Simulation summary

A neutral niobium antisite on the gallium site in tetragonal Nb2Co2GaBi (space group I-42d, tetragonal) (periodic cell with 24 atoms) was studied in r²SCAN+rVV10, where its total spin magnetic moment of the cell equals 2 Bohr magnetons and its largest on-site spin moment equals 0.494 Bohr magnetons.
Within HISS, cobalt incorporated on the zirconium sublattice in orthorhombic zirconium pentatelluride (ZrTe5) (space group Cmcm, orthorhombic) (1/6 substitution) is found to have a total spin magnetic moment of the cell of 3 Bohr magnetons and a largest on-site spin moment of 2.464 Bohr magnetons.
A neutral oxygen vacancy defect (4-fold site) in orthorhombic FeBiO4 (space group Cmmm, orthorhombic) (periodic cell with 24 atoms) was studied in r2SCAN meta-GGA (remark: doubtful: a label or description may not fit the structure that was computed), where its total spin magnetic moment of the cell equals 19.19 Bohr magnetons.
Within vdW-DF-cx, iron incorporated on the nickel sublattice (site 2 of 2) in kagome-staircase nickel orthovanadate (1/6 substitution) is found to have a total spin magnetic moment of the cell of 14 Bohr magnetons and a largest on-site spin moment of 3.719 Bohr magnetons.
A neutral H interstitial in SrRhF6 (space group R-3m) (24-atom cell) was studied in HISS, where its total spin magnetic moment of the cell equals 2 Bohr magnetons and its largest on-site spin moment equals 0.720 Bohr magnetons.
Within HSE06 hybrid DFT, a neutral S vacancy (site 4 of 4) in MnS2 (space group Pm) (24-atom cell) is found to have a total spin magnetic moment of the cell of 2 Bohr magnetons and a largest on-site spin moment of 3.695 Bohr magnetons.
Within TM, a neutral indium vacancy defect (site 2 of 2) in rhombohedral SrIn2SnO6 (space group R3, rhombohedral) (periodic cell with 40 atoms) is found to have a total spin magnetic moment of the cell of 3 Bohr magnetons and a largest on-site spin moment of 0.237 Bohr magnetons.
Within DFT (PBEsol), Co substituting for Ni (site 3 of 3) in Ba6Ni5O15 (space group R32) (1 in 5) (remark: doubtful: the cell isn't fully relaxed) is found to have a total spin magnetic moment of the cell of 3 Bohr magnetons and a largest on-site spin moment of 1.640 Bohr magnetons.
Within r2SCAN meta-GGA, gadolinium incorporated on the lanthanum sublattice in fergusonite lanthanum orthoniobate (space group C2/c, monoclinic) (1/4 substitution) is found to have a total spin magnetic moment of the cell of 7 Bohr magnetons and a largest on-site spin moment of 6.753 Bohr magnetons.
Within DFT (PBEsol), vanadium incorporated on the titanium sublattice (5-fold site) in monoclinic Ti3SiO8 (space group Cm, monoclinic) (1/9 substitution) is found to have a total spin magnetic moment of the cell of 1 Bohr magnetons.
Within AM05, hexagonal Mn6Co6WGe5 (space group P-62m, hexagonal) (dopant pair: middle) (remark: doubtful: the cell, or its vacuum, may be too small for this result) is found to have a total spin magnetic moment of the cell of 25.61 Bohr magnetons.
A neutral scandium antisite on the zinc site (site 1 of 2) in rhombohedral ScZn2BiO6 (space group R3, rhombohedral) (periodic cell with 40 atoms) was studied in r²SCAN+rVV10, where its total spin magnetic moment of the cell equals 1 Bohr magnetons and its largest on-site spin moment equals 0.178 Bohr magnetons.